Calculated properties

r²SCAN+rVV10 gives wurtzite-structure GaN with 20.8% of its cation sites occupied by Sc (σ = 0, monodomain, single SQS configuration, Ga38Sc10N48) (remark: this method missed its lab check) a d33 piezoelectric coefficient of 6.9 pm/V, a d31 piezoelectric coefficient of -2.9 pm/V, a d15 piezoelectric coefficient of -3.6 pm/V and a thin-film piezoelectric coefficient d33,f along c, substrate-clamped of 4.51 pm/V.
r²SCAN+rVV10 gives wurtzite-structure AlN containing 8.33 at.% strontium and 8.33 at.% hafnium relative to total cations (σ = 0, monodomain, single SQS configuration, Al40Sr4Hf4N48) (remark: this method missed its lab check) a d33 piezoelectric coefficient of 7.4 pm/V, a d31 piezoelectric coefficient of -3.1 pm/V, a d15 piezoelectric coefficient of -4.0 pm/V and a thin-film piezoelectric coefficient d33,f along c, substrate-clamped of 5.01 pm/V.
r²SCAN+rVV10 gives polar orthorhombic HfO2 with Sn substituting for 25% of the cations (cell and ions relaxed to zero stress, single Hf24Sn8O64 SQS cell, single-domain state, 1 along the long axis, 3 along P measured from the fluorite phase) (remark: not checked against measurements) a d33 piezoelectric coefficient of -8.2 pm/V, a d31 piezoelectric coefficient of -27.8 pm/V, a d32 piezoelectric coefficient of 0.8 pm/V, a d15 piezoelectric coefficient of -12.7 pm/V, a d24 piezoelectric coefficient of 1.6 pm/V and a thin-film piezoelectric coefficient d33,f along c, substrate-clamped of -8.18 pm/V.
DFT (LDA) gives wurtzite-structure Ga0.75Sc0.25N with 12.5% of its cation sites occupied by In (σ = 0, monodomain, single SQS configuration, Ga30Sc12In6N48) (remark: the same calculation in r2SCAN+rVV10 missed its lab check) a d33 piezoelectric coefficient of 10.3 pm/V, a d31 piezoelectric coefficient of -4.3 pm/V, a d15 piezoelectric coefficient of -4.2 pm/V and a thin-film piezoelectric coefficient d33,f along c, substrate-clamped of 6.19 pm/V.
DFT-HSE06 gives wurtzite Al0.75Sc0.25N with Ca on 6.25% of the cation sites and compensating vacancies on 2.08% of the N sites (stress-free, one quasi-random Al33Sc12Ca3N47 cell, single domain) (remark: the same calculation in r2SCAN+rVV10 missed its lab check) a d33 piezoelectric coefficient of 22.5 pm/V, a d31 piezoelectric coefficient of -7.4 pm/V, a d15 piezoelectric coefficient of -3.3 pm/V and a thin-film piezoelectric coefficient d33,f along c, substrate-clamped of 14.17 pm/V.
DFT-r2SCAN predicts that polar orthorhombic (Pca21) Hf0.5Zr0.5O2 with Ga on 12.5% of the cation sites and Ta on 12.5% of the cation sites (stress-free, one quasi-random Hf12Zr12Ga4Ta4O64 cell, single domain, axis 1 the long one and 3 along the polarization as counted from fluorite) (remark: not checked against measurements; the polar phase is strongly distorted; uncertain, as one strain is very soft; functionals disagree widely) has a d33 piezoelectric coefficient of -6.2 pm/V.
r²SCAN+rVV10 gives polar orthorhombic (Pca21) Hf0.5Zr0.5O2 with Al on 6.25% of the cation sites and Ta on 6.25% of the cation sites (stress-free, one quasi-random Hf14Zr14Al2Ta2O64 cell, single domain, axis 1 the long one and 3 along the polarization as counted from fluorite) (remark: not checked against measurements) a d33 piezoelectric coefficient of -2.3 pm/V, a d31 piezoelectric coefficient of -5.7 pm/V, a d32 piezoelectric coefficient of -2.1 pm/V, a d15 piezoelectric coefficient of -5.0 pm/V, a d24 piezoelectric coefficient of 8.7 pm/V and a thin-film piezoelectric coefficient d33,f along c, substrate-clamped of -4.35 pm/V.
DFT-PBEsol predicts that the polar orthorhombic Pca2_1 phase of ZrO2 with 12.5% of its cations replaced by La plane by plane in adjacent planes normal to its a axis and 3.12% of its O sites vacant for charge compensation (at zero stress, Zr28La4O62 supercell without domain walls, tensor axes: 1 long axis, 3 along P (P = 0 in fluorite)) (remark: not checked against measurements; a more distorted form of the stress-free polar phase is lower) has a d33 piezoelectric coefficient of -0.6 pm/V, a d31 piezoelectric coefficient of 0.0 pm/V, a d32 piezoelectric coefficient of -8.4 pm/V, a d15 piezoelectric coefficient of -3.6 pm/V, a d24 piezoelectric coefficient of 5.4 pm/V and a thin-film piezoelectric coefficient d33,f along c, substrate-clamped of -2.95 pm/V.
DFT (LDA) gives wurtzite GaN with Mg on 16.7% of the cation sites and Zr on 16.7% of the cation sites (stress-free, one quasi-random Ga32Mg8Zr8N48 cell, single domain) (remark: the same calculation in r2SCAN+rVV10 missed its lab check) a d33 piezoelectric coefficient of 12.8 pm/V, a d31 piezoelectric coefficient of -4.9 pm/V, a d15 piezoelectric coefficient of -4.3 pm/V and a thin-film piezoelectric coefficient d33,f along c, substrate-clamped of 8.19 pm/V.
r²SCAN+rVV10 predicts that wurtzite Al0.75Sc0.25N with Hf on 4.17% of the cation sites and C on 4.17% of the anion sites (stress-free, one quasi-random Al34Sc12Hf2C2N46 cell, single domain) (remark: this method missed its lab check) has a d33 piezoelectric coefficient of 19.0 pm/V, a d31 piezoelectric coefficient of -6.8 pm/V, a d15 piezoelectric coefficient of -2.2 pm/V and a thin-film piezoelectric coefficient d33,f along c, substrate-clamped of 11.16 pm/V.
DFT (LDA) predicts that wurtzite AlN alloyed with Sc at 33.3% of cation sites, with Sc filling contiguous (0001) planes in turn (relaxed lattice, Al32Sc16N48 simulation cell, single ferroelectric domain) has a d33 piezoelectric coefficient of 12.5 pm/V, a d31 piezoelectric coefficient of -5.1 pm/V, a d15 piezoelectric coefficient of -5.6 pm/V and a thin-film piezoelectric coefficient d33,f along c, substrate-clamped of 7.16 pm/V.
DFT-r2SCAN gives Zn-doped wurtzite Al0.75Sc0.25N with 12.5% cation substitution and compensating N vacancies on 4.17% of N sites (σ = 0, monodomain, single SQS configuration, Al30Sc12Zn6N46) (remark: the same calculation in r2SCAN+rVV10 missed its lab check) a d33 piezoelectric coefficient of 17.3 pm/V, a d31 piezoelectric coefficient of -6.1 pm/V, a d15 piezoelectric coefficient of -2.5 pm/V and a thin-film piezoelectric coefficient d33,f along c, substrate-clamped of 10.67 pm/V.
DFT-PBEsol gives Hf0.5Zr0.5O2:(Ta,N) in the polar Pca2₁ phase, 6.25% cation-site Ta and 3.12% anion-site N (cell and ions relaxed to zero stress, single Hf15Zr15Ta2O62N2 SQS cell, single-domain state, 1 along the long axis, 3 along P measured from the fluorite phase) (remark: not checked against measurements) a d33 piezoelectric coefficient of -1.8 pm/V, a d31 piezoelectric coefficient of -2.9 pm/V, a d32 piezoelectric coefficient of -2.3 pm/V, a d15 piezoelectric coefficient of -3.5 pm/V, a d24 piezoelectric coefficient of 8.7 pm/V and a thin-film piezoelectric coefficient d33,f along c, substrate-clamped of -3.45 pm/V.
DFT-PBEsol predicts that wurtzite-structure GaN containing 4.17 at.% magnesium and 4.17 at.% tin relative to total cations (σ = 0, monodomain, single SQS configuration, Ga44Mg2Sn2N48) (remark: the same calculation in r2SCAN+rVV10 missed its lab check) has a d33 piezoelectric coefficient of 3.1 pm/V, a d31 piezoelectric coefficient of -1.6 pm/V, a d15 piezoelectric coefficient of -3.6 pm/V and a thin-film piezoelectric coefficient d33,f along c, substrate-clamped of 2.29 pm/V.
DFT-r2SCAN gives wurtzite-structure GaN containing 16.7 at.% magnesium and 8.33 at.% niobium relative to total cations (σ = 0, monodomain, single SQS configuration, Ga36Mg8Nb4N48) (remark: the same calculation in r2SCAN+rVV10 missed its lab check) a d33 piezoelectric coefficient of 4.5 pm/V, a d31 piezoelectric coefficient of -1.9 pm/V, a d15 piezoelectric coefficient of -2.9 pm/V and a thin-film piezoelectric coefficient d33,f along c, substrate-clamped of 3.27 pm/V.
DFT-HSE06 gives polar orthorhombic (Pca21) ZrO2 with Al on 3.12% of the cation sites, Y on 3.12% of the cation sites and compensating vacancies on 1.56% of the O sites (stress-free, one quasi-random Zr30AlYO63 cell, single domain, axis 1 the long one and 3 along the polarization as counted from fluorite) (remark: not checked against measurements) a d33 piezoelectric coefficient of -1.7 pm/V, a d31 piezoelectric coefficient of -5.4 pm/V, a d32 piezoelectric coefficient of -2.1 pm/V, a d15 piezoelectric coefficient of -4.6 pm/V, a d24 piezoelectric coefficient of 9.0 pm/V and a thin-film piezoelectric coefficient d33,f along c, substrate-clamped of -3.63 pm/V.